A neutral S-on-Au antisite (site 1 of 2) in Au2SnS3 in Cc (36-atom cell) was studied in DFT-r2SCAN, where its calculated width of the largest electronic gap close to E$_{F}$ equals 0.661 eV and its calculated electronic gap between occupied and empty levels equals 0.485 eV.